DFT results

Fe$_{2}$CoGe (F$\bar{4}$3m), ε_[001] = +2%, uniaxial; rMS-RPBEl; DOS near E$_{F}$ (about ±0.2 eV): 0.434 states/eV per atom; average Fermi velocity: 4.006 10⁵ m/s; spin polarization P close to the Fermi level: 34.62 %; highest spin magnetic moment among all atomic sites: 2.705 μB